Within TASK, C substituting for O near the a-HfO2/a-InGaZnO4 interface (0.9 Å into the a-InGaZnO4 from interface 1) (remark: one site in one model; one charge is only metastable; includes a wider rearrangement of the stack; the same calculation in HSE06 missed its lab check) is found to have an ε(+4/+3) − E_VBM, a-InGaZnO4 of 3.73 eV and an ε(+2/+1) − E_VBM, a-InGaZnO4 of 3.56 eV.
Within r2SCAN+rVV10//rev-vdW-DF2, the elementary step SiH2I2* → SiH2I* + I* on NiSi(111) (Ni/Si termination, PF3 precoverage 2.6 nm⁻²) (A = 1.16 nm²) (remark: the same calculation in rev-vdW-DF2 missed its lab check on clean surfaces' barriers; it may split as it lands; the layer rearranges into a higher form than its reference, and a lower one may exist) is found to have an activation barrier relative to the adsorbed reactant of 0.64 eV.
the gas-phase protolysis Ir(acac)(cod) + HCOOH → Ir(HCOO)(cod) + Hacac (Hacac: acetylacetone (enol), acac: acetylacetonate, cod: 1,5-cyclooctadiene) was studied in r2SCAN-D4//ωB97X-D3(BJ) (remark: the same calculation in ωB97M-V missed its lab check on transition metals' reaction enthalpies), where its enthalpy of reaction at 298 K equals 48.6 kJ mol⁻¹.
A C atom (in a molecule with no bond to the surface; bonded to H and 2 C) of intact adsorbed 2,2,6,6-tetramethyl-3,5-heptanedione (enol) on α-cristobalite SiO2(101) surface with 2.4 OSi(CH3)3 and 2.4 OH groups per nm² (surface coverage 0.61 nm⁻²) was studied in HSE06 ΔSCF on r2SCAN+rVV10 geometries (remark: not checked against measurements; one of several forms of this termination), where its core-level C 1s binding-energy shift (relative to C bonded to H and 2 C in gaseous Hthd) equals -0.05 eV.
Within r2SCAN, a defect pair of As substituting for N and interstitial Be in wurtzite gallium mononitride [P63mc] (charge +2, Cs symmetry, local vibrational mode: the 6th highest of 7, in a phonon gap) (remark: its lab check passed, but had no case like this) is found to have a harmonic ¹⁴N → ¹⁵N isotope shift for an N atom 1.71 Å from the defect Be atom of -5.1 cm-1.
Within r2SCAN+rVV10, one Sr atom on free-standing monolayer 1T-HfSe2 with one Se vacancy in the upper face (where it lands from below) is found to have an electrons lost by Sr according to Bader charge analysis of 1.53 e, a Hirshfeld moment on Sr of 0.03 μB, a N↑ − N↓ of 2 μB and a minimum Sr–Se separation of 2.85 Å.
Within DD-RSH-CAM, Ba on Al's site in zinc-blende AlP [F-43m] (remark: this method missed its lab check) is found to have a (0/1−) CTL above the VBM of 1.44 eV and a (0/1−) CTL below the CBM of 1.05 eV.
The recoil ejection of HfF3 from the surface of rearranged form of fluorinated monoclinic HfO2(-111), with F, then modified (O replaced by 2 F: 0.8 per nm²) (kick along the outward normal to the group HfF3 as a whole, which has 3 Hf-F bonds to the surface and whose Hf lies 1.07 Å below the highest atom, 1.31 nm² cell at 0 K, one trajectory after a recoil of 9.752 eV) was studied in r2SCAN molecular dynamics (remark: may be off, as the trajectory didn't conserve energy well), where its z(20.04 fs) − z(0) for HfF3 equals 0.55 Å, its z(38.04 fs) − z(0) for HfF3 equals 1.01 Å, its z(62.04 fs) − z(0) for HfF3 equals 1.55 Å, its z(86.04 fs) − z(0) for HfF3 equals 2.05 Å, its z(110.04 fs) − z(0) for HfF3 equals 2.51 Å and its z(137.04 fs) − z(0) for HfF3 equals 3.00 Å.
The recoil ejection of N from the surface of bare cubic TaN(100) (N recoil at polar 50° from the outward normal, random open azimuth, N outermost with 5 bonds to surface Ta atoms, 0.77 nm² slab cell, 0 K) was studied in RPBE on r2SCAN geometries (remark: not checked against measurements), where its energy to remove a neutral N atom to infinity without relaxation equals 7.07 eV.
the elementary step Ru(C2H5)Cl(CO)3* → RuCl(CO)3* + C2H5* on RuAl(110) with mixed Al/Ru termination was studied in harmonic transition-state theory on rev-vdW-DF2 (remark: this method missed its lab check on barriers), where its log10 kb (s⁻¹ per site, unit coverages) at 300 °C equals -2.8.
Within ωB97M-V//ωB97X-D3(BJ), the reactant complex of the gas-phase abstraction Ru(PhEt)(chd) + F → Ru(cyclo[C(CH2CH2)CHCHCHCHCH])(chd) + HF (doublet; PhEt: ethylbenzene, chd: 1,3-cyclohexadiene) (remark: not checked against measurements) is found to have a relative enthalpy at 298 K (vs. separated reactants) of -242.0 kJ mol⁻¹.
Within r2SCAN, an In atom (with a share of the trapped electrons; neighbours O at 2.12, 2.19, 2.24 and 2.30 Å; nearest metal Zn at 2.99 Å; 5.56 Å from the defect) at interstitial H (charge -1; as a hydroxyl; nearest metals In at 2.4 Å, Ga at 2.5 Å, In at 2.5 Å, In at 2.6 Å and Zn at 2.7 Å) in amorphous phase of In-Ga-Zn-O with 4:1:1 cation stoichiometry (remark: not checked against measurements; a learned potential made the glass; it may ionize in a larger cell; metals trap two of the electrons, and in HSE06 such forms are almost never as stable as charge +1; includes a lasting rearrangement of the glass; without the cell's charged background, about 0.2 eV higher per unit of positive charge; with the core hole its sign may differ) is found to have an initial-state In 1s core-level shift (CLS) from the mean In binding energy in the defect-free film of 0.17 eV and a ΔEB(In 1s, initial state) with respect to the same site in the defect-free cell of -0.15 eV.